Simulation summary

- rhombohedral CaSnN2 (R-3m): HSEsol ΔE_f -0.55 eV/atom
- rutile MgF2 (P42/mnm): r2SCAN+rVV10 ΔE_f -3.87 eV/atom [expt.: formation enthalpy -1124 kJ/mol (rutile)]